Simulation summary

We ran SOGGA11 on neutral Fe_{B} (site 1 of 2) in B2 Fe2 O5 [P-1] (vs. pure elements, 36 atoms/cell) (remark: doubtful: it includes the strain energy of another functional's geometry) and found that its E_form is 5.34 eV.

When the (10-10) Ga2 Mg6 Pt1 surface [P-62m] (6.7 Å thick film) is calculated with r2SCAN meta-GGA, the WF is 4.10 eV.

When the (100) surface of In2TeS4 [I4/m] (10.9 Å film) is calculated with r2SCAN meta-GGA, the computed band gap Eg is 1.73 eV.

We ran DFT (PBEsol) on the (110) surface of Zr5Ru4Ni [P4/mmm] (9.1 Å film) and found that its surface energy σ is 2.12 J/m^2.

When Al substituting for Si in Ti6GaSi [P-6m2] (1 in 6) is calculated with GAM, the substitution energy is 1.24 eV.

When neutral V_{Fe} (6-fold site) in B6 Ce4 Fe3 [R-3m] (vs. pure elements, 52 atoms/cell) is calculated with r2SCAN meta-GGA (remark: doubtful: it includes the strain energy of another functional's geometry), the E_form is 2.16 eV.

When Ni substituting for Co (12-fold site) in YCo9Si2 [I41/amd] (1 in 18) is calculated with DFT (PBEsol), the lattice parameter a is 9.522 Å, the c-axis lattice parameter is 6.190 Å, the average distance from the dopant site to its 12 nearest neighbors is 2.556 Å and the atomic volume change ΔΩ/Ω0 is 0.014 %.

We ran r²SCAN+D3(BJ) on a neutral H interstitial in BaTiN2 [P4/nmm] (32-atom cell) (remark: doubtful) and found that its total spin moment ms of the cell is 0.185 μB and its max. atomic spin moment ms is 0.023 μB.

When neutral Ti_{Y} (site 1 of 2) in Ga12 Ti1 Y3 [P4/mmm] (periodic cell with 32 atoms) is calculated with DFT (PBEsol), the density of states within about 0.4 eV of the Fermi energy is 0.419 states/eV per atom.

We ran r2SCAN meta-GGA on a nanosheet of Se3 V2 [C2/m] (2 monolayers) (remark: doubtful: the smearing may have much effect on the result) and found that its WF is 5.11 eV.

When a (100)-oriented film of Mg3 Si2 (ca. 8 Å thick, outermost magnesium exchanged for zinc) is calculated with DFT (PBEsol), the density of states within about 0.2 eV of the Fermi energy is 0.324 states/eV per atom.

When Co3 Ga4 Ni1 Pt4 [P-1] is calculated with PET-OMat-S (machine-learned potential), the atomic volume is 13.7 Å³/atom.

We ran r2SCAN meta-GGA on the (11-20) Ag1 Cl1 surface [R3m] (8.4 Å thick film) and found that its mean nearest-neighbour (NN) spacing is 2.504 Å, its film thickness (nucleus to nucleus) is 6.501 Å and its shortest interatomic distance is 2.413 Å.

When La substituting for Sr in Ba2SrCl6 [Immm] (1 in 4) is calculated with HSE06 hybrid DFT, the computed largest spacing between adjacent energy levels near the Fermi level is 5.512 eV, the computed E_gap (HOMO-LUMO) is 1.019 eV, the total spin moment ms of the cell is 1 μB and the max. atomic spin moment ms is 0.462 μB.

When the (010) ordered AlP0.8As0.2 surface [Cm] (7.8 Å thick film) is calculated with HSE06 hybrid DFT, the mean nearest-neighbour (NN) spacing is 2.341 Å, the film thickness (nucleus to nucleus) is 6.462 Å and the shortest interatomic distance is 2.317 Å.

We ran HSE06 hybrid DFT on neutral Pd_{Au} in Au2 Ga1 Pd1 Sc4 [R-3m] (vs. pure elements, 32 atoms/cell) (remark: doubtful: it includes the strain energy of another functional's geometry) and found that its E_form is -0.51 eV.

When P_{N} (site 3 of 4) in N3 Nb1 Sr2 [C2/c] (1 of 12 replaced) is calculated with rev-vdW-DF2 (remark: doubtful: it includes the strain energy of another functional's geometry), the substitution energy is 0.75 eV.

We ran mTASK on As3 Ga5 Se3 [Pmm2] and found that its hole eff. mass (directional harmonic avg.) is 0.933 m_e.

We ran r²SCAN+D4 on the (010) Br1 F3 Rb1 Sb1 surface [P-1] (6.8 Å thick film) (remark: doubtful: it includes the strain energy of another functional's geometry) and found that its surface energy σ is 0.19 J/m^2.

When Fe2 Ge1 P1 Y1 [I4mm] is calculated with WC, the density of states within about 0.4 eV of the Fermi energy is 0.670 states/eV per atom.

When neutral V_{Rh} (site 1 of 3) in Mo3 Rh5 [Amm2] (periodic cell with 32 atoms) is calculated with r2SCAN meta-GGA, the mean outward displacement of first-shell atoms from the defect site is -0.019 Å and the maximum host-atom displacement Δr_max is 0.065 Å.

When the (110) Mg2 Rh1 surface [Cmcm] (12.4 Å thick film) is calculated with HISS, the density of states within about 0.2 eV of the Fermi energy is 0.262 states/eV per atom.

When Co1 Ge2 Ru1 Y1 [I-4m2] is calculated with DFT (PBEsol), the second-order elastic constant C33 is 234.6 GPa, the second-order elastic constant C44 is 75.61 GPa, the isotropic Poisson ratio (VRH) is 0.283, the longitudinal sound speed in the polycrystalline material is 5.539 km/s, the vt (polycrystal) is 3.046 km/s and the Debye temperature (elastic) is 398.4 K.

We ran r2SCAN meta-GGA on a neutral Sr-on-Pd antisite in SrHfPd2 [P4/mmm] (32-atom cell) and found that its density of states within about 0.4 eV of the Fermi energy is 0.588 states/eV per atom.